Simulation summary

Within transition-state theory on r²SCAN+rVV10, a lone Mo adatom on the Ti-alloyed Cu(111) surface, with Ti in 25% of top-layer sites (remark: not checked against measurements; the added element's arrangement is assumed; the prefactor is assumed, and may be tenfold off) is found to have an atomic exchange rate per path, adatom with surface atom, at 25 °C of 26 s⁻¹, an atomic exchange rate per path, adatom with surface atom, at 100 °C of 4900 s⁻¹, an atomic exchange rate per path, adatom with surface atom, at 250 °C of 1.9e+06 s⁻¹ and an atomic exchange rate per path, adatom with surface atom, at 400 °C of 5.4e+07 s⁻¹.